Q: What does DFT-PBEsol give for the solute Ru on the (110) surface of Mo (Im-3m, #229) (unreconstructed vicinal (5 4 -1) surface, steps along [1-11], terrace width 11.5 Å, one Ru per 8.1 Å of step length, Ru substituting for a step-edge Mo atom) (remark: converged only to about 0.04 eV)?
A: The work function change relative to the clean surface is 0.03 eV.